Calculated properties

Calculations on Sr4Pd8Bi3Sb (Fmm2) (+1.5% biaxial strain in the (010) plane) with PET-OMAD-S (machine-learned potential) yield a mean atomic volume of 24.0 Å^3/atom.